{"formula": "AlTi2Si3", "sg": "Amm2", "xc": "r²SCAN", "mean atomic volume [Å^3/atom]": 14.5}
{"formula": "LaFeGe2O7", "sg": "P21/c", "xc": "r2SCAN+U", "mass density [g/cm3]": 5.26, "E_compound − E_competing phases [meV/atom]": 3}